HSE06 ΔSCF on r²SCAN+rVV10 geometries gives a surface O atom (bonded to H and 3 Hf; 2.5 Å below the adsorbate-free surface's top heavy atom) beside intact adsorbed SiMe2Cl2 on amorphous HfO2 with 6.7 OH per nm² (coverage 0.84 per nm²) (remark: its lab check passed, but had no case like this; one small patch, and a learned potential made the glass; at best metastable, as a reacted form is lower; a bond of the surface opens) an O 1s core-level binding energy (CLBE, from the surface's pre-adsorption vacuum level, aligned to one measured peak) of 537.00 eV and a XPS chemical shift of O 1s from the substrate component of 2.65 eV.
r²SCAN ΔSCF on r²SCAN+rVV10 geometries predicts that an O atom (bonded to H and C, and to Al of the surface; donating an H bond to O) of intact adsorbed MeOH on bare α-Al2O3(1-102) (coverage 0.82 per nm²) has an O 1s core-level binding energy (CLBE, from the surface's pre-adsorption vacuum level, aligned to one measured peak) of 538.69 eV, a XPS chemical shift of O 1s from the substrate component of 2.67 eV, an O 1s XPS shift due to initial-state effects, measured from the substrate's own peak of 1.87 eV and a core-hole screening contribution to the O 1s BE shift relative to the substrate signal of 0.80 eV.